VNi8 (space group I4/mmm); PBEsol; formation enthalpy: -0.14 eV/atom